Simulation summary

- WMoAl2 (Pmmm): LDA (remark: without LO-TO splitting) maximum zone-center phonon frequency (no LO-TO splitting) 388 cm^-1
- B₃CNb₃Ta (Cm, no. 8): PBEsol calculated energy gap 0.0 eV
- BaAgO2 (Cmmm), on the lattice of SrAgO2: HSE06 calculated energy gap 0.0 eV
- CoNiPt₂ (P2/m, no. 10), biaxially strained by -1.2% in the (001) plane: LDA net magnetic moment μ 0.8 μB/atom
- Ba2Sc2O5 (C2/m): MACE-MPA-0 (machine-learned potential) softest optical mode frequency at q = 0 (negative if unstable) 78.61 cm^-1
- TaTiW (Amm2, no. 38): r²SCAN average DOS within approximately ±0.2 eV of the Fermi level 1.068 states/eV per atom, Drude plasma energy ħω_p averaged over directions 5.390 eV, direction-averaged ρλ 7.620 10⁻¹⁶ Ω m²
- La₂SbTe (R3m, no. 160): rSCAN average DOS within approximately ±0.2 eV of the Fermi level 0.718 states/eV per atom, average band velocity magnitude at EF 3.041 10⁵ m/s
- BiI₆Na₂Tl (R3, no. 146): r²SCAN+D4 average ε∞ 4.595, isotropically averaged refractive index n(λ → ∞) 2.144
- Pt2Ni4AlGe5 (I4/mmm): PET-OMat-S (machine-learned potential) atomic volume 14 Å³/atom
- Ge₃Nb₄SnZr₄ (Amm2, no. 38): r²SCAN average DOS within approximately ±0.4 eV of the Fermi level 0.526 states/eV per atom, frequency of the highest optical mode at Γ in the computed cell 276.4 cm^-1
- Ca₂Ga₄O₇S (R3m, no. 160): WC orientationally averaged effective hole mass (harmonic average) 0.812 m₀
- Hf2WB2 (P4/mbm): r²SCAN average DOS within approximately ±0.2 eV of the Fermi level 0.418 states/eV per atom